## calcium thioaluminate (Fddd, No. 70)
r2SCAN results
highest polar LO phonon frequency: 530 cm^-1

## wolframite-type GaTaO4 (P2/c)
r2SCAN results
highest polar LO phonon frequency: 820 cm^-1

## TlLuSe₂ (R-3m, No. 166)
r²SCAN and r²SCAN+rVV10 results
highest polar LO phonon frequency: 201 cm^-1

## Sr₂BiIrO₆ (R-3, No. 148)
PBEsol+U results
highest polar LO phonon frequency: 547 cm^-1

## CuPt-ordered In₀.₅Ga₀.₅P
r2SCAN results
highest polar LO phonon frequency: 380 cm^-1
lab value: In0.5Ga0.5P (R3m): zone-centre LO phonon 360 cm⁻¹ (film, InP-like LO mode, spontaneously ordered alloy, approximate, Raman scattering)

## BaN (C2/m, No. 12)
r²SCAN+rVV10 and HSE06 results
highest polar LO phonon frequency: 433 cm^-1

## Tl3VO4 (Imm2)
r2SCAN results
highest polar LO phonon frequency: 845 cm^-1

## Ru₂Ge₃ (Pbcn, No. 60)
r2SCAN results
highest polar LO phonon frequency: 347 cm^-1

## ordered Ba₁.₅Sr₀.₅MgSi₂O₇ (Cm, No. 8)
r2SCAN results
highest polar LO phonon frequency: 1059 cm^-1

## HgBeSe2 (I-42d)
r2SCAN results
highest polar LO phonon frequency: 496 cm^-1

## cesium hexachlorocerate(IV) (P-3m1, No. 164)
r²SCAN and r²SCAN+rVV10 results
highest polar LO phonon frequency: 304 cm^-1

## La₄Cu₄O₄Se₃S (P4mm, No. 99)
r2SCAN results
highest polar LO phonon frequency: 545 cm^-1